Calculated properties

HSE06 hybrid DFT predicts that the (10-14) surface of CaSn(BO3)2 (space group R-3) (ending in O over O and B, from the bulk band edges) has an electron affinity (EA) of 2.40 eV. r2SCAN with HSE06 band edges gives a ruthenium atom occupying a gallium lattice site (RuGa) in zinc blende AsGa (in the growth that favours it most) an energy of defect formation with the Fermi level at the gap centre of 2.10 eV. r2SCAN+rVV10 gives AuIn4S3(100) (space group Pmmn) (top layer AuIn4S3, then AuIn4S3) a surface formation energy of 0.49 J/m^2. r2SCAN meta-GGA gives P7Th(010) (space group P212121) (top layer P, then a half-occupied layer of P and 3 P) an out-of-plane displacement of outer phosphorus atoms (positive away from the slab centre) of -0.17 Å. r2SCAN meta-GGA gives a neutral oxygen-site vacancy (VO) in B2Na4O5 (space group C2/c) (site 4e at 0 0.43 0.25, O-rich) a ΔEf without atomic relaxation of 6.85 eV and a ΔM_net of 0.0 μB. r2SCAN+rVV10 gives Ag2BaCaSb2(10-10) (space group P-3m1) (top layer a half-occupied layer of BaCa, then AgSb) a mean of the two principal surface stresses (tension positive) of 0.0 N/m. r2SCAN with HSE06 band edges predicts that a phosphorus atom occupying a selenium lattice site (PSe) in Mo2RuSe4 (space group P-1) (site 2i at 0.37 0.63 0.27) has a (0/-) thermodynamic transition level above the valence band edge of 0.05 eV and a (0/-) thermodynamic transition level below the conduction band edge of 0.86 eV. r2SCAN+U gives AlF6Fe(01-12) (space group R-3) (top layer F, then 2 F) a height of occupied surface states above the valence-band maximum (VBM) of 1.79 eV and a mean of the two principal surface stresses (tension positive) of 0.4 N/m.